Calculated properties

HSE06 ΔSCF on r2SCAN+rVV10 geometries run on Ge(100)-(2×1), with one H on each dimer atom, C atom (in C2H6Al; bonded to 3 H and Al; one of 2 alike) of the adsorbed product of the step Ge-H* + AlMe3 → Ge-AlMe2* + CH4, coverage 0.78 per nm² (remark: its lab check passed, but had no case like this; the product may have lower forms) finished: EB(C 1s) (adsorbate-free surface E_vac = 0, calibrated to one experimental line) = 288.55 eV
HSE06 ΔSCF on r2SCAN+rVV10 geometries run on (0001) surface of β-Si3N4 with NH2 and NH coverages of 6.0 and 6.0 nm⁻², C atom (in a molecule with no bond to the surface; bonded to H and 2 C; one of 5 alike) of intact adsorbed SiPh(OMe)3, θ = 0.67 nm⁻² (remark: its lab check passed, but had no case like this; less sure, as electrons probably drifted into a level that the hole pulls down) finished: EB(C 1s) (adsorbate-free surface E_vac = 0, calibrated to one experimental line) = 289.48 eV
r2SCAN ΔSCF on r2SCAN+rVV10 geometries run on non-crystalline Al2O3 carrying 7.2 OH per nm² of surface, C atom (in a molecule with no bond to the surface; bonded to H, 2 C and Ru; C-C 1.43 to 1.51 Å, C-Ru 2.24 Å; one of 2 alike) of intact adsorbed tricarbonyl(1,3-cyclohexadiene)ruthenium, θ = 0.90 nm⁻² (remark: its lab check passed, but had no case like this; one small patch, and a learned potential made the glass; the surface is metastable, as it has a lower form) finished: EB(C 1s) (adsorbate-free surface E_vac = 0, calibrated to one experimental line) = 289.89 eV
PBEsol ΔSCF on r2SCAN+rVV10 geometries run on clean In2O3(111) (bixbyite, space group Ia-3), C atom (bonded to 3 H and N; one of 8 alike) of intact adsorbed Hf(NMe2)4, θ = 0.56 nm⁻² (remark: its lab check passed, but had no case like this) finished: EB(C 1s) (adsorbate-free surface E_vac = 0, calibrated to one experimental line) = 290.80 eV
HSE06 ΔSCF on r2SCAN+rVV10 geometries run on amorphous SiO2 with 4.1 F per nm², C atom (bonded to 3 H and C; one of 3 alike) of intact adsorbed (3-aminopropyl)triethoxysilane, coverage 0.69 per nm² (remark: its lab check passed, but had no case like this; one small patch, and a learned potential made the glass; the surface is metastable, as it has a lower form) finished: EB(C 1s) (adsorbate-free surface E_vac = 0, calibrated to one experimental line) = 290.97 eV
RPBE ΔSCF on r2SCAN+rVV10 geometries run on pristine Ti(0001), C atom (in C5H14NSi; bonded to 3 H and Si; one of 3 alike) of reacted SiMe3(NMe2) (split into C5H14NSi (on Ti) and H (on Ti)), θ = 0.84 nm⁻² (remark: its lab check passed, but had no case like this; other products may be lower; the hole is probably overscreened in this small cell; a charge-transfer final state, so the main line may lie higher) finished: C 1s BE (vs. EF, one-point calibration to experiment) = 285.24 eV
HSE06 ΔSCF on r2SCAN+rVV10 geometries run on clean monoclinic HfO2(-111) slab, C atom (bonded to 3 H and C; one of 3 alike) of intact adsorbed dicobalt hexacarbonyl tert-butylacetylene, θ = 0.76 nm⁻² (remark: its lab check passed, but had no case like this; at best metastable, as a reacted form is lower) finished: EB(C 1s) (adsorbate-free surface E_vac = 0, calibrated to one experimental line) = 289.46 eV
RPBE ΔSCF on r2SCAN+rVV10 geometries run on Ru(0001)-(2×2) with 0.25 ML of O in hcp sites, C atom (bonded to 3 H and C; 2.9 Å above the adsorbate-free surface's top heavy atom; one of 2 alike) of intact adsorbed SiH2(NEt2)2, θ = 0.57 nm⁻² (remark: its lab check passed, but had no case like this; partly dissociated, with a bond stretched by over 18%; at best metastable, as a reacted form is lower; a bond of the surface opens) finished: C 1s BE (vs. EF, one-point calibration to experiment) = 285.09 eV
r2SCAN ΔSCF on r2SCAN+rVV10 geometries run on clean monoclinic ZrO2(-111) slab, C atom (bonded to 2 O, and to O and Zr of the surface) of intact adsorbed CO2, θ = 0.75 nm⁻² (remark: its lab check passed, but had no case like this; less sure, as electrons probably drifted into a level that the hole pulls down) finished: EB(C 1s) (adsorbate-free surface E_vac = 0, calibrated to one experimental line) = 294.55 eV
RPBE ΔSCF on r2SCAN+rVV10 geometries run on pristine Mo(110), C atom (bonded to O and 3 C; C-O 1.42 Å, C-C 1.53 Å) of intact adsorbed Hf(OtBu)4, θ = 0.65 nm⁻² (remark: its lab check passed, but had no case like this; the hole is probably overscreened in this small cell; a charge-transfer final state, so the main line may lie higher) finished: C 1s BE (vs. EF, one-point calibration to experiment) = 286.88 eV
PBEsol ΔSCF on r2SCAN+rVV10 geometries run on hydroxylated hexagonal La2O3(0001), with 10.0 OH per nm², C atom (in C7H11NZr; bonded to 3 H and N; one of 2 alike) of the adsorbed product of the step O-H* + O-Zr(C5H5)(NMe2)2* → (O)2Zr(C5H5)(NMe2)* + HNMe2 (earlier: ZrCp(NMe2)3 binds at O-H and loses NMe2 as HNMe2), coverage 0.83 per nm² (remark: its lab check passed, but had no case like this; one of several forms of this termination; the surface is metastable, as it has a lower form; the product may have lower forms; a little less sure, as it converged slowly) finished: EB(C 1s) (adsorbate-free surface E_vac = 0, calibrated to one experimental line) = 288.94 eV
RPBE ΔSCF on r2SCAN+rVV10 geometries run on pristine Cu(111), C atom (in C4CoO4; bonded to O and Co, and to Cu of the surface; one of 6 alike) of reacted Co2(CO)8 (split into 2 × C4CoO4 (on Cu)), θ = 1.14 nm⁻² (remark: its lab check passed, but had no case like this; other products may be lower) finished: C 1s BE (vs. EF, one-point calibration to experiment) = 285.92 eV
HSE06 ΔSCF on r2SCAN+rVV10 geometries run on β-phase Ga2O3 (010) facet with a hydroxyl layer of 5.8 terminally bound and 5.8 bridge-bonded OH per nm², C atom (in C2H6GaO3; bonded to 3 H and O) of the adsorbed product of the step O-GaMe2* + O3 → O-GaMe(OOOMe)* (earlier: GaMe3 binds at O-H and loses Me as CH4), θ = 0.73 nm⁻² (remark: its lab check passed, but had no case like this; the product may have lower forms) finished: EB(C 1s) (adsorbate-free surface E_vac = 0, calibrated to one experimental line) = 291.22 eV
PBEsol ΔSCF on r2SCAN+rVV10 geometries run on bare zinc-blende ZnS(110), C atom (bonded to 3 H and C) of intact adsorbed EtOH, θ = 0.82 nm⁻² (remark: its lab check passed, but had no case like this) finished: EB(C 1s) (adsorbate-free surface E_vac = 0, calibrated to one experimental line) = 290.60 eV
PBEsol ΔSCF on r2SCAN+rVV10 geometries run on hydroxyl-terminated wurtzite ZnO(0001) with bridging OH at a surface density of 5.6 nm⁻², C atom (bonded to 3 H and N; one of 2 alike) of intact adsorbed HNMe2, θ = 0.92 nm⁻² (remark: the slab has an unscreened polarization field; the slab's own field lowers the top's lines by roughly 0.2 eV against the substrate's; a bond of the surface opens) finished: EB(C 1s) (adsorbate-free surface E_vac = 0, calibrated to one experimental line) = 289.63 eV
r2SCAN ΔSCF on r2SCAN+rVV10 geometries run on Si0.5Ge0.5(100)-p(2×2) (clean, asymmetric-dimer model), C atom (in CO; bonded to O, and to Si of the surface) of reacted Mo(CO)6 (split into C5MoO5 (on Ge and Si) and CO (on Si)), θ = 0.82 nm⁻² (remark: its lab check passed, but had no case like this; one random arrangement of the alloy; other products may be lower; less sure, as electrons probably drifted into a level that the hole pulls down) finished: EB(C 1s) (adsorbate-free surface E_vac = 0, calibrated to one experimental line) = 291.58 eV
PBEsol ΔSCF on r2SCAN+rVV10 geometries run on AlN(0001) slab with a mixed top termination of 75% Al–OH and 25% Al–H2O, C atom (in C2H3O2; bonded to 3 H and C) of reacted acetic acid (split into C2H3O2 (on Al) and H (on O)), θ = 1.00 nm⁻² (remark: its lab check passed, but had no case like this; the slab has an unscreened polarization field; the surface is metastable, as it has a lower form; the slab's own field lowers the top's lines by roughly 0.55 eV against the substrate's; other products may be lower) finished: EB(C 1s) (adsorbate-free surface E_vac = 0, calibrated to one experimental line) = 290.00 eV
r2SCAN ΔSCF on r2SCAN+rVV10 geometries run on clean (100) surface of TiN, C atom (in C2H5; bonded to 2 H and C, and to Ti of the surface) of the adsorbed product of the step ZnEt2 → ZnEt* + Et*, θ = 0.86 nm⁻² (remark: its lab check passed, but had no case like this; the product may have lower forms) finished: C 1s BE (vs. EF, one-point calibration to experiment) = 283.24 eV
RPBE ΔSCF on r2SCAN+rVV10 geometries run on distorted form of the adsorbate-free c-TaN(100) surface, C atom (bonded to 2 O and C, and to N of the surface) of intact adsorbed EtCOOH, θ = 0.65 nm⁻² (remark: its lab check passed, but had no case like this; the thin slab distorts; the surface is metastable, as it has a lower form; the slab is probably too thin, so it may be 0.4 eV off; at best metastable, as a reacted form is lower) finished: C 1s BE (vs. EF, one-point calibration to experiment) = 288.74 eV
PBEsol ΔSCF on r2SCAN+rVV10 geometries run on pristine Ta(110), C atom (in C14H17Ru; bonded to H and 2 C, and to 3 Ta of the surface) of reacted Ru(EtCp)2 (split into C14H17Ru (on Ta) and H (on Ta)), θ = 0.81 nm⁻² (remark: its lab check passed, but had no case like this; other products may be lower) finished: C 1s BE (vs. EF, one-point calibration to experiment) = 284.70 eV
r2SCAN ΔSCF on r2SCAN+rVV10 geometries run on bare Pd(111), C atom (bonded to O and 2 C, and to Pd of the surface; C-O 1.34 Å, C-C 1.43 to 1.49 Å, C-surface Pd 2.23 Å) of intact adsorbed acetylacetone (enol), coverage 0.95 per nm² (remark: its lab check passed, but had no case like this) finished: C 1s BE (vs. EF, one-point calibration to experiment) = 285.82 eV
PBEsol ΔSCF on r2SCAN+rVV10 geometries run on pristine Al(111), C atom (in C11H10Co2O5; bonded to 2 C and 2 Co) of the adsorbed product of the step CCTBA → CO* + C11H10Co2O5* (CCTBA dissociates at its Co-C bond), θ = 0.91 nm⁻² (remark: its lab check passed, but had no case like this; the product may have lower forms; a charge-transfer final state, so the main line may lie higher) finished: C 1s BE (vs. EF, one-point calibration to experiment) = 284.47 eV
r2SCAN ΔSCF on r2SCAN+rVV10 geometries run on bare Si(111), with adatoms and rest atoms (2×2), C atom (bonded to 2 H, O and C) of intact adsorbed EtOH, θ = 0.65 nm⁻² (remark: the real surface's full reconstruction is left out; less sure, as electrons probably drifted into a level that the hole pulls down) finished: EB(C 1s) (adsorbate-free surface E_vac = 0, calibrated to one experimental line) = 292.51 eV
PBEsol ΔSCF on r2SCAN+rVV10 geometries run on hydroxylated (111) surface of bixbyite-type Y2O3 with a bridging OH coverage of 3.1 nm⁻², C atom (in C5H7O2; bonded to H and 2 C) of reacted acetylacetone (enol) (split into C5H7O2 (on Y) and H (on O)), θ = 0.52 nm⁻² (remark: its lab check passed, but had no case like this; other products may be lower) finished: EB(C 1s) (adsorbate-free surface E_vac = 0, calibrated to one experimental line) = 288.65 eV